Computed values

zircon-type hafnium(IV) silicate, complex of a Ti substitutional on Hf and the O vacancy (Ti_Hf–V_O), in its lowest form at each charge; DD-r2SCAN (remark: the supercell may bias an open shell's anisotropy; not checked against measurements); formation energy shift per percent of tensile biaxial (001) strain, q = +1, at EF = EV 11 meV/%; strain derivative of the defect formation energy for uniaxial stress along [100] (tensile strain positive), charge state +1, EF at the VBM, minimum over defect orientations -88 meV/%; max ∂E_form/∂ε for [100] uniaxial stress, tension positive, maximum taken over orientations, charge state q = +1, εF = VBM 98 meV/%